crystal  space group  system  method  remark  result  expt.
In$_{2}$SeS$_{2}$  Cm  -  hybrid DFT (HSE06)  -  calculated min. direct gap 1.76 eV  -
vanadium tungsten sulfide (V$_{5}$W$_{4}$S)  Cmcm  -  DFT (r2SCAN)  -  atomic volume 14.3 Å3/atom  -
Ba12H5I12F7  P222  -  hybrid DFT (HSE06)  -  heat of formation -2.37 eV per atom  -
samarium aluminum oxide (Sm$_{3}$AlO$_{6}$)  P2$_{1}$/c  (112) surface plane  r2SCAN+rVV10  about 0.5 eV more on a face of like energy; 4f levels left out  χ (semilocal DFT) 1.17 eV; ionization potential (semilocal DFT) 6.02 eV  -
anhydrite (calcium sulphate)  -  -  r2SCAN+rVV10  -  bulk elastic modulus 73 GPa  bulk modulus = 54 GPa (anhydrite)
calcium magnesium selenide (CaMgSe$_{2}$)  R-3m  -  DFT (r2SCAN)  -  theoretical density 3.98 g/cm3; E$_{compound}$ − E$_{competing}$ phases 27 meV per atom; cohesive energy E$_{c}$ 4.08 eV per atom  -
BaSrZr2Nb2Ge2O2  P4/nmm  -  DFT (r2SCAN)  -  modulus of rigidity 54 GPa; Young's modulus 140 GPa  -
AlGeS3  R-3  -  r2SCAN+rVV10  -  atomic volume 19.8 Å3/atom  -
Li$_{2}$PbW$_{2}$TeO$_{12}$  P2/c  element: O, face: (0 1 0)  r2SCAN+U  -  surface oxygen vacancy formation energy 0.10 eV  -
Pt8PTe7  R3m  (0001) surface  the study of adsorption in BEEF-vdW (on RPBE's structures)  -  BEEF-vdW error estimate for E$_{ads}$(H) 0.15 eV; standard deviation σ$_{BEEF}$ of the binding energy of adsorbed CO 0.06 eV; BEEF-vdW error estimate for the adsorption energy of H relative to that of CO 0.14 eV  -
NaAgGeSeS$_{2}$  Cc  -  r2SCAN+rVV10  -  heat of formation -0.61 eV per atom  -
Ca$_{2}$Cu$_{6}$Pt$_{7}$AuO$_{24}$  P-1  -  r2SCAN+U  -  atomic volume 10.6 Å3/atom  -